DFT results

r²SCAN ΔSCF on r²SCAN+rVV10 geometries gives a surface Mo atom (bonded to 10 Mo, and to C of the adsorbate; level with the adsorbate-free surface's top heavy atom; one of 3 alike) beside intact adsorbed Mo(C6H6)2 on pristine Mo(110) (coverage 0.89 × 10¹⁴ cm⁻²) (remark: its lab check passed, but had no case like this; partly dissociated, with a bond stretched by over 18%) a Mo 3d5/2 core-level binding energy (CLBE, Fermi-level reference, aligned to one measured peak) of 227.77 eV, a ΔBE(Mo 3d5/2) vs. the substrate peak of -0.12 eV, a Mo 3d5/2 core-level shift excluding final-state screening, relative to the same line of the substrate of -0.04 eV and a Mo 3d5/2 final-state shift vs. the substrate line of -0.08 eV.